scalar-relativistic ωB97M-V predicts that an isolated pair of neutral Re and Pt atoms (lowest electronic state found, relative to the separate atoms) (remark: not checked against measurements) has an interatomic potential energy U(r) at r = 0.45 Å of 7686.4 eV, an interatomic potential energy U(r) at r = 0.5 Å of 5384.3 eV, an interatomic potential energy U(r) at r = 0.6 Å of 2733.9 eV, an interatomic potential energy U(r) at r = 0.7 Å of 1501.5 eV, an interatomic potential energy U(r) at r = 0.8 Å of 860.0 eV and an interatomic potential energy U(r) at r = 0.9 Å of 506.4 eV.
scalar-relativistic r²SCAN predicts that an isolated Mn⁰–Tl⁰ atom pair (lowest potential curve found, separated-atom asymptote set to zero) (remark: not checked against measurements) has an interatomic potential energy U(r) at r = 0.3 Å of 11107.9 eV, an interatomic potential energy U(r) at r = 0.35 Å of 7347.2 eV, an interatomic potential energy U(r) at r = 0.4 Å of 5002.5 eV, an interatomic potential energy U(r) at r = 0.45 Å of 3529.9 eV, an interatomic potential energy U(r) at r = 0.5 Å of 2559.7 eV and an interatomic potential energy U(r) at r = 0.6 Å of 1391.5 eV.
scalar-relativistic MP2 predicts that an isolated pair of neutral Na and Pd atoms (lowest electronic state found, relative to the separate atoms) (remark: not checked against measurements) has an interatomic potential energy U(r) at r = 2 Å of 0.230 eV and an interatomic potential energy U(r) at r = 2.2 Å of -0.530 eV.
scalar-relativistic r²SCAN gives an isolated B⁰–Ni⁰ atom pair (lowest potential curve found, separated-atom asymptote set to zero) (remark: not checked against measurements) an interatomic potential energy U(r) at r = 1.4 Å of -2.476 eV.
scalar-relativistic PBE0 gives an isolated B⁰–Pb⁰ atom pair (lowest potential curve found, separated-atom asymptote set to zero) (remark: not checked against measurements) an interatomic potential energy U(r) at r = 0.2 Å of 6522.0 eV, an interatomic potential energy U(r) at r = 0.25 Å of 4058.8 eV, an interatomic potential energy U(r) at r = 0.3 Å of 2678.7 eV, an interatomic potential energy U(r) at r = 0.35 Å of 1824.3 eV, an interatomic potential energy U(r) at r = 0.4 Å of 1282.6 eV and an interatomic potential energy U(r) at r = 0.45 Å of 930.7 eV.
scalar-relativistic CCSD(T) gives an isolated Na⁰–Hf⁰ atom pair (lowest potential curve found, separated-atom asymptote set to zero) (remark: not checked against measurements; lacks spin-orbit coupling, which matters here; less sure, as one determinant describes the pair poorly) an interatomic potential energy U(r) at r = 2.4 Å of 0.765 eV and an interatomic potential energy U(r) at r = 2.6 Å of 0.205 eV.
scalar-relativistic Hartree-Fock gives an isolated Ar⁰–Hf⁰ atom pair (lowest potential curve found, separated-atom asymptote set to zero) (remark: not checked against measurements; lacks spin-orbit coupling, which matters here) an interatomic potential energy U(r) at r = 2.8 Å of 0.664 eV, an interatomic potential energy U(r) at r = 3 Å of 0.470 eV, an interatomic potential energy U(r) at r = 3.25 Å of 0.303 eV and an interatomic potential energy U(r) at r = 3.5 Å of 0.191 eV.
scalar-relativistic CCSD(T) gives an isolated Sc⁰–Cu⁰ atom pair (lowest potential curve found, separated-atom asymptote set to zero) (remark: not checked against measurements) an interatomic potential energy U(r) at r = 0.6 Å of 567.8 eV, an interatomic potential energy U(r) at r = 0.7 Å of 315.0 eV, an interatomic potential energy U(r) at r = 0.8 Å of 187.1 eV, an interatomic potential energy U(r) at r = 0.9 Å of 116.1 eV, an interatomic potential energy U(r) at r = 1.6 Å of 4.450 eV and an interatomic potential energy U(r) at r = 1.8 Å of 1.269 eV.